First-principles data

According to rev-vdW-DF2//r2SCAN+rVV10, the reaction Ru(EtCp)2 → C14H17Ru* + H* (by C-H scission; Ru(EtCp)2 = bis(ethylcyclopentadienyl)ruthenium) at a full inhibitor layer of butanethiol (bound by BuSH → C4H9S* + ½ H2; 5.9 per nm²), less one molecule per cell, on Cu (100), bare (surface cell area 1.01 nm²) (remark: not checked against measurements; a higher saddle may lie on the way; crowded by its periodic images; the reference layer relaxed to a lower form) has an ETS − EIS, with the adsorbed state as initial state (IS) of 2.58 eV. At the transition-state theory on optB88-vdW//r2SCAN+rVV10 level, the reaction Ru(tmm)(CO)3 → C7H5O3Ru* + H* (by C-H scission; Ru(tmm)(CO)3 = tricarbonyl(trimethylenemethane)ruthenium) at a full inhibitor layer of 1-octanethiol (bound by OctSH → C8H17S* + ½ H2; 5.7 per nm²) on bare Ru(0001) (1.57 nm² cell, gas at 10 Pa) (remark: not checked against measurements; from a constrained structure, not a true saddle; the final products' energy is unknown; the inhibitors move aside, over an unknown barrier; with estimated vibrations) shows a log10(r_net / s⁻¹) per site at 150 °C, competing reactions neglected of -63.6, a log10(r_net / s⁻¹) per site at 250 °C, competing reactions neglected of -51.7 and a log10(r_net / s⁻¹) per site at 350 °C, competing reactions neglected of -43.5. According to transition-state theory on ωB97M-V//r2SCAN+rVV10, the reaction O-[C3H9Si]* + Hf(OiPr)4 → O-Hf(OiPr)3* + [C3H9Si]OiPr (Hf(OiPr)4 = tetraisopropoxohafnium) at a full inhibitor layer of (dimethylamino)trimethylsilane (bound by SiMe3(NMe2) + H* → SiC3H9* + C2H7N; 2.5 per nm²) on a-HfO2 (6.7 OH/nm²) (1.19 nm² surface unit cell, gas-phase pressure of 10 Pa) (remark: not checked against measurements; crowded by its periodic images; one patch of a glass that a learned potential made; with estimated vibrations) has a base-10 logarithm of the unimolecular rate constant from the adsorbed state in s⁻¹ at 250 °C of -2.3. According to transition-state theory on rev-vdW-DF2//r2SCAN+rVV10, H2O adsorbed on a full inhibitor layer of trimethoxy(propyl)silane (bound by Si(nPr)(OMe)3 + H* → SiC5H13O2* + CH4O; 1.8 per nm²) on TiN(111) terminated by a full O overlayer where the next N plane would sit, with one H per three O (1.62 nm² surface unit cell, gas-phase pressure of 10 Pa) (remark: r2SCAN+rVV10 missed its lab check on layers' densities and losses) has a log10 of the fractional coverage of physisorbed or chemisorbed intact molecules in equilibrium with the gas at 250 °C, not counting reactions of -5.5.